Simulation summary

Calculations on the (10-10) facet of hexagonal Be3N2 (P63/mmc) (top layer Be2N, then Be2N2, from the bulk band edges) with DFT-r2SCAN yield an IP of 5.19 eV.
With r2SCAN+rVV10, we obtain for the (0001) surface of W3Te2Se4 (P-6m2) (ending in Se over W, Se and Te, from the bulk band edges) an IP of 4.84 eV.